HSE06 hybrid DFT gives C$_{15}$H$_{14}$N$_{2}$O$_{4}$ [C2/c] a calculated electronic band gap of 4.7 eV. r2SCAN meta-GGA gives Cr$_{3}$MnAl$_{2}$ [P4mm] an avg. Bader vol. (Cr) of 14.2 Å^3, an avg. Bader vol. (Mn) of 14.8 Å^3 and an avg. Bader vol. (Al) of 12.3 Å^3. r2SCAN meta-GGA predicts that YSc$_{2}$Se$_{4}$ [Cmcm] has a plasma frequency ω$_{p}$ of 2.11 eV, an RMS Fermi velocity of 2.84 ×10⁵ m/s, a ρ·λ of 38.7 ×10⁻¹⁶ Ω m², a minimum plasma frequency of 1.40 eV, a largest intraband plasma frequency of 3.06 eV and a ρλ along the most favorable axis of 20.9 ×10⁻¹⁶ Ω m². r2SCAN+rVV10 gives AmScSb [P4/nmm] a D(E$_{F}$) of 0.51 per eV per atom. r2SCAN+rVV10 shifted to the HSE06 gap gives C$_{4}$H$_{12}$BKO$_{12}$Sr [P1] a photon energy at which the direct absorption coefficient reaches 1 μm⁻¹ of 6.20 eV, a calculated absorption onset energy minus bandgap of 0.02 eV, a photon energy at which the direct absorption coefficient reaches 10 μm⁻¹ of 7.31 eV, an optical absorption coefficient for vertical transitions at a wavelength of 589 nm of 0.00 per μm and a maximum theoretical PV efficiency for a 0.5-micrometer-thick absorber (direct absorption only) of 0.0 %. r2SCAN+rVV10 shifted to the HSE06 gap gives C$_{10}$H$_{10}$N$_{2}$O$_{8}$S$_{2}$Zn [P$\bar{1}$] a RI (long-wavelength limit) of 1.73, a high-frequency dielectric constant of 3.00, a n at 589 nm of 1.77, an optical anisotropy Δn in the long-wavelength limit of 0.311, a birefringence at 589 nm of 0.355 and a V$_{d}$ of 24. r2SCAN meta-GGA predicts that TlNpTiO$_{6}$ [P312] has a formation energy from the elements of -2.5 eV/atom. r2SCAN+rVV10 gives Ni2(m-dobdc) (C$_{8}$H$_{2}$Ni$_{2}$O$_{6}$) an avg. Bader vol. (Ni) of 10.9 Å^3, an avg. Bader vol. (H) of 6.2 Å^3, an avg. Bader vol. (C) of 9.0 Å^3 and an avg. Bader vol. (O) of 14.3 Å^3. r2SCAN meta-GGA gives Ni4CuAl3 [P4/mmm] an average partial charge on nickel by Bader partitioning of -1.42 e, an average partial charge on copper by Bader partitioning of -0.05 e and an average partial charge on aluminum by Bader partitioning of 1.91 e. r2SCAN+rVV10 gives Sr$_{4}$SiAs$_{4}$ [P4$_{2}$/nmc] an in-plane (ab) electron effective mass of 0.48 mₑ and an electron effective mass along the c axis of 2.4 mₑ. HSE06 hybrid DFT gives Cs2PaSe3 [Cmcm] a calculated electronic band gap of 2.0 eV. r2SCAN meta-GGA gives La$_{3}$Pd$_{2}$Pt [Cmmm] a La–Pt nearest-neighbor distance of 3.06 angstrom and a La–Pd nearest-neighbor distance of 3.11 angstrom. r2SCAN meta-GGA gives Ir3Pt [R-3m] a CIELAB lightness of 90, an a* (CIELAB colour) of 0.00, a yellowness (b*) of 1 and a C*$_{ab}$ of 1. r2SCAN meta-GGA gives YMnSi2 [Pnma] a mean atomic volume of 17 Å3/atom. r2SCAN+U gives MgNi$_{2}$WO$_{6}$ [R3] a splitting between the top valence band and the next same-spin band of 0.05 eV. r2SCAN meta-GGA gives ScMn$_{3}$C$_{2}$ [Amm2] an unscreened Drude plasma energy of 2.94 eV, a minimum Drude plasma frequency over polarization directions of 2.36 eV, a lowest volume plasmon energy E$_{p}$ of 15.59 eV, a total solar absorptance of an opaque surface of 50 %, a visible light transmittance of a 10 nm film of 25 % and an energy width ΔE of the hyperbolic window of 0.00 eV.